DFT results

[PBEsol] hydroxylated monoclinic HfO2(-111) slab carrying 2.3 bridging and 2.3 terminal OH groups per square nanometer, band of the Hf-O stretch of OH bonded to two Hf (mixed with the bend of OH bonded to two Hf; 2 modes per cell) at the reacting site after the step O-H* + TaCl5 → O-TaCl4* + HCl, 1.3 nm² cell (remark: such values missed their lab check in r2SCAN+rVV10; the product may have lower forms; less sure, as it couples to atoms that were held): mean harmonic wavenumber weighted by IR intensity = 512 cm^-1
[HSE06 ΔSCF] a-Al2O3-coated a-SiO2, O atom (bonded to 3 Si at 1.70 to 1.81 Å; 3.6 Å from the defect's centre; 3.6 Å into the amorphous SiO2 from the interface) at an O vacancy (charge +2; 2.9 Å into the amorphous SiO2 from the interface) in a stack (remark: atoms' shifts narrowly missed their lab check; one small model of the interface; includes this model's interface dipole): O 1s CLS vs. mean BE inside defect-free a-Al2O3 = 3.98 eV
[rev-vdW-DF2] unmodified copper (100), ordered monolayer of the thiol C11H25NS (R-SH → RS* + ½ H2, R = 11-aminoundecyl), 3.94 molecules per nm², 1 per cell (remark: not checked against measurements): work function of the bare surface = 4.84 eV
[HISS] near-interfacial O-DB (backed by 2 Al, H added) in the amorphous Al2O3/1L-WSe2 stack, 1.3 Å into the amorphous Al2O3 from interface 1 (remark: one site in one model; a lower structure may be missing; not checked against measurements): binding energy (positive if bound) relative to a free H atom, Fermi level at the VBM of monolayer WSe2 = 4.21 eV, E_bind (free H atom reference, >0 = bound), EF at midgap of single-layer WSe2 = 3.30 eV, binding energy relative to a free H atom, positive if bound, Fermi level at the conduction-band bottom of 1L WSe2 = 2.39 eV
[HSE06 on r2SCAN+rVV10 geometries] vacancy-compensated In-doped Pca2₁ HfO2, In on 6.25% of cation sites and vacancies on 1.56% of O sites, clamped to the polar phase's (001) plane at -2% biaxial strain, in its own lowest orientation, one quasi-random Hf30In2O63 cell (remark: not checked against measurements): total energy relative to the ferroelectric orthorhombic (Pca2_1) film = -34.6 meV per formula unit
[r2SCAN+rVV10] Si52N56H16 model of Si-rich a-SiN:H with 13% hydrogen content, reaction Si-N + HBr → Si-Br + H-N of one molecule with one Si-N bond, at one 1.73 Å bond picked as typical, with the attacked Si bonded to 1 H and 3 N, and the leaving N to 1 H and 2 Si at angles of 107° and 149° to the bond (remark: the glass is a bond-switching model; the molecule falls apart with no barrier; the attacked bond doesn't fully break): reaction-energy zero-point correction ΔZPE (free gas and pristine glass as reference) = 0.19 eV
[DD-RSH-CAM] molybdenite (molybdenum disulfide) in P63/mmc, carbon incorporated on the sulfur sublattice: photoluminescence linewidth at room temperature for recombination of a valence-band hole with the defect in charge state -1 = 0.19 eV
[r2SCAN on HSE06 geometries] cubic Y2O3 in Ia-3, F on O's site next to Zr on Y's site, charge -1, spin 1/2, on the Y site with 6 O at a mean 2.28 Å, about C1 symmetry, nucleus: Zr with 5 O at 2.07 to 2.44 Å, part of the defect, 3.94 Å from the atom with the most spin (remark: not checked against measurements): ⁹¹Zr quadrupole coupling constant CQ = -76.6 MHz
[rev-vdW-DF2] SiCl4(ads) → SiCl3(ads) + Cl(ads) on Si-terminated NiSi2(111), CH3-precovered at 3.5 nm⁻², 1.15 nm² cell (remark: the saddle is mainly another motion than the bond's breaking): Si–Cl distance in the transition state, breaking bond = 2.18 Å, transition-state imaginary-mode wavenumber with immobile slab atoms, sign dropped = 34 cm^-1, Q_ads^TS (Bader, net) = -0.52 e, ΔE_ZPE‡ for the forward reaction = -0.03 eV
[PBEsol at r2SCAN's lattice] zinc-blende SiGe in F-43m, P on Ge's site, an ordered alloy, charge +1, Td symmetry: P–Si separation averaged over 4 neighbours of the defect's phosphorus atom (64-site supercell, single-k-point sampling) = 2.361 Å
[HSE06] α-quartz germanium dioxide, defect pair of fluorine incorporated on the oxygen sublattice and yttrium incorporated on the germanium sublattice, charge +1, spin 1/2, about C1 symmetry, nucleus: Ge with 4 O at 1.73 to 1.80 Å, 1.8 Å from the atom with the most spin: CQ(⁷³Ge) = -19.6 MHz, η = 0.73, net spin within the atom's Voronoi cell = -0.008 electrons, s-orbital spin population in the atom's PAW sphere = -0.007 electrons, p contribution to the site's PAW-sphere spin magnetisation = -0.014 electrons, Nd↑ − Nd↓ in the atom's PAW sphere = 0.006 electrons
[r2SCAN+rVV10] polar orthorhombic (Pca21) HfO2 with Mg on 3.12% of the cation sites and compensating vacancies on 1.56% of the O sites, (001) film at +2% biaxial strain, one quasi-random Hf31MgO63 cell: ⟨δ_polar⟩ of the anions from fluorite sites = 0.251 Å
[r2SCAN] barium stannate (BaSnO3) in Pm-3m, cubic perovskite structure, in tension along [100], other stresses relaxed (remark: not checked against measurements; approximate; only a few wavevectors were tested): critical true stress σc (phonon instability occurs first) = 9.77 GPa, relative elongation ΔL/L0 at the first loss of stability = 5.0 %
[HISS] hydrogen interstitial near the interface between orthorhombic Hf0.5Zr0.5O2(100) and amorphous SiO2, 6.4 Å into the amorphous SiO2 from interface 1, bonded to 1 O at charge +1, bonded to 1 Si at charge -1, Fermi level at the VBM of orthorhombic Hf0.5Zr0.5O2, against H2 molecules (remark: one site in one model; not checked against measurements): ΔHf (q = +1) = -3.13 eV
[PBEsol] pristine AlN(10-10), band of the antisymmetric N-C stretch of CH3 bonded to N (the highest in wavenumber of 3 such; one mode per cell) at the reacting site after the step Hf(NMe2)4 → Hf(NMe2)3* + NMe2*, 0.9 nm² cell (remark: the product may have lower forms): avg. bond length (stretching bonds) = 1.439 Å
[RPBE on r2SCAN geometries] β-Si3N4(0001) with 6.0 Si-H and 6.0 NH per nm², one impact of a neutral 25 eV Ar atom, incident along the normal, aimed at a point 0.1 Å from the highest Si atom, on a line that passes 0.90 Å from H 1.0 Å above the top and 0.10 Å from Si 0.1 Å below the top, slab at 0 K, at the moment of the greatest force on the projectile (remark: not checked against measurements; one trajectory, not a mean): PE vs. resting slab + distant projectile = 15.25 eV
[LDA] ZB ZnO containing 8.33% cobalt (cation basis), stress-free, one quasi-random Zn44Co4O48 cell (remark: not checked against measurements; an electronic state is unsure): lattice parameter a = 4.486 Å
[r2SCAN+rVV10] amorphous InGaZnO4 surface model (OH coverage = 6.9 nm⁻²), loss peak (mostly the symmetric C-H stretch of CH2 bonded to C and N) in the infrared difference spectrum (after less before, reacting groups only, field normal to the surface, 20 cm-1 line width) of the step O-H* + O-SiH2(NEt2)* → (O)2SiH2* + HNEt2 (earlier: SiH2(NEt2)2 binds at O-H and loses NEt2 as HNEt2), 1.2 nm² cell (remark: not checked against measurements; one small patch, and a learned potential made the glass; the product may have lower forms): IR intensity loss per cell (equivalent single line of the same peak height) = 27 km/mol
[r2SCAN+rVV10//rev-vdW-DF2] reaction AlH3(N(CH3)3)* → AlH2(N(CH3)3)* + H* on Al/Co-terminated CoAl(110) precovered with 6.6 CO per nm², 0.91 nm² cell (remark: the same calculation in rev-vdW-DF2 missed its lab check on clean surfaces' barriers; the saddle has no imaginary mode on a rigid slab; the slab's lower magnetic state isn't used): activation energy from the adsorbed reactant = 1.03 eV, transition-state energy relative to the gas-phase reactant = -2.52 eV, change in transition-state energy from the clean surface, with both energies relative to the gas = 1.35 eV
[ωB97X-D3(BJ)] the gas-phase ligand exchange Ir(acac)(cod) + Al(CH3)2Cl → Ir(cod)Cl + Al(acac)(CH3)2, acac: acetylacetonate, cod: 1,5-cyclooctadiene: reacting Ir-O bond length in reactant 1 = 2.06 Å, Mayer bond index for the Ir-O bond that reacts in the first reactant = 0.87, atomic charge of Ir in the first reactant from Hirshfeld population analysis = 0.20 e, length of the reacting Al–Cl bond in the second reactant = 2.11 Å, Mayer bond index for the Al-Cl bond that reacts in the second reactant = 1.14, q(Al) (Hirshfeld, second reactant) = 0.58 e
[r2SCAN+rVV10] α-PbO2-type TiO2 with 2 W for Ti and 1 Ti vacancy in 16 formula units, lowest arrangement found, stress-free, space group C2 (remark: not checked against measurements; the α-PbO2-type cell's phonons weren't tested): average bond length dav of Ti = 1.936 Å, effective number of neighbours coordinating titanium = 5.4, average bond length dav of W = 1.879 Å, effective number of neighbours coordinating tungsten = 5.2
[HSE06] quartz (silica) in P3221, defect pair of carbon incorporated on the oxygen sublattice and an oxygen vacancy, net spin 0 μB at charge +2 and 1 μB at charge +1 (remark: an unsure charge correction): mass-weighted structural difference ΔQ = (Σ mi ΔR_i²)^½ between charge states +2 and +1 = 2.52 amu^½ Å, largest atom displacement on changing charge state, +2/+1 = 0.26 Å
[r2SCAN] vanadium disilicide (VSi2) in P6222, phosphorus at an interstitial site, most stable site, P next to 4 Si and 4 V, P taken from P2 gas (remark: not checked against measurements): energy of solution ΔE_sol (ZPE not included) = 3.07 eV, ZPE-corrected solution energy = 3.13 eV
[PBEsol] Cu diffusion along the Σ13 (31-40)[0001] symmetric tilt grain boundary in hcp Ru (remark: the same calculation in r2SCAN missed its lab check): E(substitutional Cu) − E(most stable Cu state there) = 0.00 eV, relative stability of the Cu_Ru–V_Ru pair (energy above the most stable Cu state there) = 1.27 eV, interstitial or interstitialcy Cu defect energy, with the most stable Cu state there as zero = 1.53 eV
[rev-vdW-DF2//r2SCAN+rVV10] otherwise uncovered (110) surface of GaSb, reaction C2H5* → H* + C2H4(g) (β-hydride elimination; the group's β H atom goes to a surface Sb atom that is three or more bonds from its site) at two bonded surface atoms (Ga-C2H5 and bare Sb), 1.58 nm² cell (remark: not checked against measurements): overall reaction energy, products separated = 1.94 eV, ΔE_rxn (separated products, best site found) = 1.37 eV, energy of reaction to the adsorbed products (desorption not included) = 1.84 eV, desorption energy of the gaseous product = 0.10 eV
[PBEsol on r2SCAN geometries] tungsten carbide (WC) in P-6m2, yttrium diffusion by exchange with a vacancy, on W's site, paired with a vacancy of W (remark: the same calculation in r2SCAN missed its lab check; may not be converged with the cell's size): activation energy of diffusion at a fixed vacancy concentration = 3.00 eV
[HISS] monoclinic gallium oxide, defect pair of lithium incorporated on the gallium sublattice and an oxygen vacancy, on the Ga site with 4 O neighbours at a mean 1.84 Å and the O site with 3 Ga neighbours at a mean 1.91 Å, net spin 1 μB at charge +1 and 0 μB at charge 0 (remark: the host also self-traps holes; such barriers missed their lab check, and real ones can be far lower): hole capture barrier from Marcus theory (initial charge state 0) = 0.00 eV
[ωB97M-V//r2SCAN+rVV10] α-AlF3(01-12) carrying one AlF3 adspecies, reaction Al(N2H4)* + N2H4(g) → Al(N2H4)2* at the added Al atom (originally bonded to 5 F), 1.92 nm² cell (remark: not checked against measurements; a state may be metastable): energy change on ligand uptake = -1.84 eV
[r2SCAN on HSE06 geometries] HZO (HfZrO4) in Pc, tungsten incorporated on the hafnium sublattice, polar orthorhombic phase, Hf and Zr in alternate (001) planes, charge 0, spin 1, about C1 symmetry, nucleus: Zr with 7 O at 2.04 to 2.26 Å, 3.44 Å from the atom with the most spin (remark: hardly checked against measurements for such a metal; the isotropic part is numerically unsure by about 3 MHz; the isotropic part lacks core polarization; in a test radical the isotropic part was over 25% off the all-electron value): isotropic hyperfine parameter a for zirconium-91 = -6.04 MHz
[RPBE//r2SCAN+rVV10] otherwise H-passivated Si(001)-2×1 surface, reaction H2Se(g) → SeH* + H* (dissociative adsorption) at neighbouring atoms of two dimers in one row (bare Si and bare Si), 2.36 nm² cell (remark: not checked against measurements): adsorption energy prior to reaction, negative for binding = -0.38 eV, reaction energy ΔE, separated reactants → product = -2.52 eV
[ωB97X-D3(BJ)] product complex for the gas-phase ligand-exchange reaction Rh(CH3)3F3 + Al(CH3)3 → Rh(CH3)4F2 + Al(CH3)2F, doublet: distance between the Rh and F atoms whose bond is broken in the reaction = 2.17 Å, MBO of the Rh–F bond that breaks in the reaction = 0.28, distance between the Al and C atoms whose bond is broken in the reaction = 3.71 Å, MBO of the Al–C bond that breaks in the reaction = 0.00, r_Rh–C (bond formed during the reaction) = 2.09 Å, Mayer bond order for the rhodium–carbon bond established in the course of the reaction = 0.95
[ωB97M-V/SMD//B3LYP-D4] F⁻ attack on a ScCl2(H2O)-NHSc(OH)2(H2O) cluster representing ScN with Sc–N bond rupture in aqueous medium, 3 further explicit waters, etchant at 1 mol/L, a path on which the metal first binds the new group (remark: this method missed its lab check; includes the metal's uptake of water; the metal may hold too few waters; forms with a further bridge, which can be much lower, were left out): relative electronic energy of the pre-reactive complex (separated reactants set to zero) = -184.0 kJ mol⁻¹, electronic energy of the first transition state (Sc-F bond formation) relative to the separated reactants = -151.0 kJ mol⁻¹, electronic energy of the pre-cleavage intermediate bearing a new non-water ligand on the metal, referenced to the free reactants = -200.3 kJ mol⁻¹, electronic energy of the second transition state (Sc–N bond breaking with hydrogen transfer) with respect to the isolated reactants = -141.2 kJ mol⁻¹, ΔE_elec of the product complex vs. separated reactants = -255.2 kJ mol⁻¹